When W2VS5Te (Cm, #8) is calculated with DFT (LDA), the net spin moment is 0.00 μB per atom. When TiFe4Pd (F-43m) is calculated with DFT (PBEsol) (remark: doubtful), the net spin moment is 1.14 μB per atom. When HfV3S3Se5 (Pm, #6) is calculated with HISS, the net spin moment is 0.29 μB per atom. When manganese disilicide (P6_422, #181) (cell parameters taken from VSi2) is calculated with LDA+SOC, the net spin moment is 0.33 μB per atom.